Calculated properties

monoclinic Mg2Au3Ag4 (#12), neutral interstitial magnesium, 36 atoms/cell by mBEEF → density of states within about 0.4 eV of the Fermi energy 0.260 states/eV per atom
D022 vanadium trialuminide, silver-on-vanadium substitution, site fraction 1/9 by r2SCAN meta-GGA → density of states within about 0.4 eV of the Fermi energy 0.271 states/eV per atom
monoclinic Zr4S5SeTe2 (#6) by r2SCAN+D3(BJ) (remark: doubtful: the average over energy may be far from the value at the Fermi level itself, and can even change the other way) → density of states within about 0.4 eV of the Fermi energy 0.119 states/eV per atom
tetragonal Ta2FeB2 (#127), neutral tantalum-on-iron antisite, 30 atoms/cell by mTASK → density of states within about 0.4 eV of the Fermi energy 0.263 states/eV per atom, degree of spin polarisation around EF 0.28 %, net spin magnetic moment per cell 11.82 Bohr magnetons, maximum local spin moment 2.602 Bohr magnetons
Cr3Si-type Nb3Pt, tungsten-on-platinum substitution, site fraction 1/8 by r2SCAN meta-GGA → density of states within about 0.4 eV of the Fermi energy 0.931 states/eV per atom
tetragonal Ca2Pt4CuSi3 (#115) by TM → density of states within about 0.4 eV of the Fermi energy 0.519 states/eV per atom
tetragonal Ti2VFe (#123) by DFT-LDA → density of states within about 0.4 eV of the Fermi energy 1.144 states/eV per atom
hexagonal Mg9Si5 (#176) by rVV10 → density of states within about 0.4 eV of the Fermi energy 0.119 states/eV per atom
MnFePd2Ni4 (Pmm2), neutral Fe-on-Ni antisite (site 4 of 4), 32-atom cell by GGA-PBEsol → density of states within about 0.4 eV of the Fermi energy 0.899 states/eV per atom, degree of spin polarisation around EF -23.15 %, net spin magnetic moment per cell 40.39 Bohr magnetons, maximum local spin moment 3.364 Bohr magnetons
orthorhombic Ge5Si2C (#35), neutral silicon vacancy, 32 atoms/cell by DFT-LDA → density of states within about 0.4 eV of the Fermi energy 0.260 states/eV per atom
tetragonal La2Zn5Al3 (#115), neutral lanthanum vacancy, 40 atoms/cell by r2SCAN+SOC → density of states within about 0.4 eV of the Fermi energy 0.424 states/eV per atom
hexagonal URhAl (#189), silver-on-rhodium substitution (next to 6 Al and 3 U), site fraction 1/9 by DFT-LDA → density of states within about 0.4 eV of the Fermi energy 1.847 states/eV per atom, degree of spin polarisation around EF 51.25 %, net spin magnetic moment per cell 15.14 Bohr magnetons, maximum local spin moment 1.589 Bohr magnetons
tetragonal La2Pt4ZnGa3 (#115) by r2SCAN+SOC → density of states within about 0.4 eV of the Fermi energy 0.609 states/eV per atom
Mg2Ni3B (R-3m), neutral B interstitial, 24-atom cell by r2SCAN meta-GGA → density of states within about 0.4 eV of the Fermi energy 0.389 states/eV per atom
cubic TaV3Mo2Os2 (#224) by GGA-PBEsol → density of states within about 0.4 eV of the Fermi energy 0.560 states/eV per atom, energy of mixing ΔE_mix (reference states: Ta2MoOs and V2MoOs, both in space group Fm-3m) 42.85 meV atom⁻¹
orthorhombic copper germanium sulfide (#44), gold-on-germanium substitution, site fraction 1/5 by HSE06 hybrid DFT → density of states within about 0.4 eV of the Fermi energy 0.228 states/eV per atom
hexagonal Ta2Nb3VN6 (#187), tungsten-on-niobium substitution (site 2 of 2), site fraction 1/12 by HSE06 hybrid DFT → density of states within about 0.4 eV of the Fermi energy 0.142 states/eV per atom
hexagonal Zr5Sn3S (#193), neutral tin vacancy, 36 atoms/cell by r2SCAN meta-GGA → density of states within about 0.4 eV of the Fermi energy 0.543 states/eV per atom
rhombohedral HfNb2WC3 (#160) by GGA-PBEsol → density of states within about 0.4 eV of the Fermi energy 0.365 states/eV per atom
monoclinic MgLaCu2Si2 (#12) by r2SCAN+rVV10+SOC → density of states within about 0.4 eV of the Fermi energy 0.340 states/eV per atom
orthorhombic tungsten diphosphide (#36), zirconium-on-tungsten substitution, site fraction 1/12 by HSEsol → density of states within about 0.4 eV of the Fermi energy 0.128 states/eV per atom
hexagonal Zr3Ti3Sn2Si (#189), manganese-on-zirconium substitution, site fraction 1/9 by HSE06 hybrid DFT → density of states within about 0.4 eV of the Fermi energy 0.328 states/eV per atom, degree of spin polarisation around EF 1.76 %, net spin magnetic moment per cell 3.628 Bohr magnetons, maximum local spin moment 4.339 Bohr magnetons
trigonal TaNiGa (#157), tin-on-gallium substitution, site fraction 1/9 by SG4 → density of states within about 0.4 eV of the Fermi energy 0.618 states/eV per atom
monoclinic In3Al5P6Sb2 (#8), neutral antimony-on-indium antisite (site 3 of 3), 48 atoms/cell by r2SCAN+SOC → density of states within about 0.4 eV of the Fermi energy 0.075 states/eV per atom